{"compound": "ordered CdI1.5Br0.5", "space_group": "#6", "method": "rVV10", "remark": "doubtful: it relaxed to a cell whose proportions differ from the given one's by over 8%", "formation energy [eV per atom]": -0.96}